First-principles data

## SbBO3 (Cc)
r²SCAN+rVV10 and r²SCAN results
strongest infrared line: 1250 cm-1
strongest infrared line's intensity: 2062 km/mol
total infrared intensity: 5501 km/mol
highest polar longitudinal frequency: 1414 cm-1

## calcite-type vanadium(III) borate, at a temperature of 600 K
r²SCAN+U results
lattice thermal conductivity (a): 15 W/(m K)
lattice thermal conductivity (b): 15 W/(m K)
lattice thermal conductivity (c): 14 W/(m K)